Simulation summary

crystal; symmetry; functional; remark; maximum on-site magnetic moment [μ_B]; magnetization [T]; absolute spin polarisation at the Fermi level [%]; energy by which FM order is favored over the best competing order [meV per magnetic atom]
hexagonal La3Ni13B2; P6/mmm, no. 191; DFT-r2SCAN; the magnetic order is undecided; 0.47; 0.00; 0.00; -3